Computed values

O (space group P4₂/mnm), P = 3 GPa
functional: LDA+SOC
magnetic moment per atom: 1.00 μB/atom

Mn2Fe3Ni2 (space group I4mm)
functional: GGA-PBEsol
remark: doubtful: the cells may be in different spin or electronic states, so their differences needn't come from the stated change
magnetic moment per atom: 0.45 μB/atom

VBr₂I (space group Ama2), parallel spins
functional: LDA
magnetic moment per atom: 0.45 μB/atom

Sr₂CoAl₂O₆ (space group C2/m)
functional: PBEsol+SOC
magnetic moment per atom: 0.27 μB/atom

MnFePd2Ni4 (space group Pmm2)
functional: r²SCAN
magnetic moment per atom: 1.31 μB/atom

MgRhCo₂C (space group P4/mmm), (001) in-plane biaxial strain of +2.25%
functional: r²SCAN
magnetic moment per atom: 0.46 μB/atom

TaMnRu₆ (space group P4/mmm)
functional: GGA-PBEsol
magnetic moment per atom: 0.11 μB/atom

RuNi₃ (space group Pm-3m), with the lattice vectors of RuPd₃
functional: r²SCAN
magnetic moment per atom: 1.28 μB/atom

FeSbO₄ (space group I4₁md), ferromagnetic (001) planes stacked antiferromagnetically
functional: r²SCAN
magnetic moment per atom: 0.00 μB/atom

MnSeTe (space group P3m1)
functional: PBEsol+SOC
magnetic moment per atom: 1.02 μB/atom

Cr₂NiAu (space group P4/mmm), +2.4% uniaxial deformation along [110]
functional: rev-vdW-DF2
magnetic moment per atom: 0.00 μB/atom

Ti₅Cu₆Al (space group Immm)
functional: HSE
magnetic moment per atom: 0.43 μB/atom

Fe₃CoSi₄ (space group R3)
functional: vdW-DF-cx
magnetic moment per atom: 0.20 μB/atom

Co3PtNi2 (space group P2/m), +0.75% uniaxial strain along [010]
functional: r²SCAN
magnetic moment per atom: 1.27 μB/atom

LaMn₂ (space group Fd-3m), with the lattice vectors of LaAl₂
functional: mBEEF
magnetic moment per atom: 2.23 μB/atom

Ca₄Ir₂Co₂AlGa (space group C2)
functional: r²SCAN
magnetic moment per atom: 0.24 μB/atom

NpN (space group P63mc)
functional: r²SCAN
magnetic moment per atom: 1.99 μB/atom
expt.: NpN (NaCl type, Fm-3m): saturation moment per atom = 0.7 μB

KGdRu₂O₆ (space group P4/mmm), with the lattice vectors of KLaRu₂O₆
functional: LAK
remark: doubtful: the cells may be in different spin or electronic states, so their differences needn't come from the stated change
magnetic moment per atom: 1.10 μB/atom

MnVSe₃ (space group P2₁/m), (001) in-plane biaxial strain of +2.25%
functional: LDA
magnetic moment per atom: 0.00 μB/atom

RhPd₃ (space group Pmmn)
functional: MS-B86bl
magnetic moment per atom: 0.00 μB/atom

V₂SnPt₂S₁₀ (space group Cm), with the lattice vectors of V₂SnPt₂Se₁₀
functional: HSE06+D3(BJ)
magnetic moment per atom: 0.13 μB/atom

CoCr₂Se₄ (space group C2/m), (001) in-plane biaxial strain of -1.5%
functional: LDA
magnetic moment per atom: 0.60 μB/atom

VMo2O8 (space group C2/m), on the lattice of TaMo2O8
functional: LDA
magnetic moment per atom: 0.08 μB/atom

Mn₂Pd₄SiGe (space group Amm2), ferromagnetic (100) planes stacked antiferromagnetically
functional: r²SCAN
magnetic moment per atom: 0.01 μB/atom

MnFe₂Co₄Ni₂ (space group P3m1), with the lattice vectors of MnFe₂Co₄Pd₂
functional: r²SCAN
magnetic moment per atom: 2.01 μB/atom

BaVS₂H (space group P4/mmm)
functional: N12
magnetic moment per atom: 0.00 μB/atom

CoFeBi₂O₈ (space group Cmmm)
functional: r²SCAN
remark: doubtful: the run may have ended in a false, metastable or unconverged electronic or spin state
magnetic moment per atom: 0.39 μB/atom

IrCu₂Ni (space group I4/mmm), (100) in-plane biaxial strain of -0.8%
functional: GGA-PBEsol
magnetic moment per atom: 0.20 μB/atom

GeCu3O4 (space group Pc), on the lattice of SnCu3O4
functional: HSE
magnetic moment per atom: 0.12 μB/atom

FeNi5As (space group P4/mmm)
functional: LDA
magnetic moment per atom: 0.66 μB/atom

FeCo₃Al₂ (space group P4/mmm), +0.5% uniaxial deformation along [001]
functional: WC
magnetic moment per atom: 0.85 μB/atom

Ni₂Cu₄Al (space group R3m), (0001) in-plane biaxial strain of -2.4%
functional: HSE
magnetic moment per atom: 0.17 μB/atom